crystal; space group; functional; result
F12Ni3PdRb2; R-3m, #166; r2SCAN+U; saturation magnetic polarisation J_s 0.086 T
AlCo2Si; Fm-3m, #225; r²SCAN; "saturation magnetic polarisation J_s 0.33 T; DOS spin polarization at E_F 56 %"
AgPuS3Tl; Cmcm, #63; r²SCAN; saturation magnetic polarisation J_s 0.31 T
CeF8LaNa2; I-4m2, #119; r2SCAN+U; saturation magnetic polarisation J_s 0.065 T
GeI6RbV; P312, #149; r2SCAN+U+rVV10; saturation magnetic polarisation J_s 0.062 T
Fe6Sc12Zn; Im-3, #204; r²SCAN; "saturation magnetic polarisation J_s 0.27 T; DOS spin polarization at E_F -18 %"
Co4Ge7U3; I4/mmm, #139; r²SCAN; "saturation magnetic polarisation J_s 0.075 T; DOS spin polarization at E_F 0.0 %"
WNi14Zn; P4/mmm; r²SCAN; "saturation magnetic polarisation J_s 0.44 T; DOS spin polarization at E_F -74 %"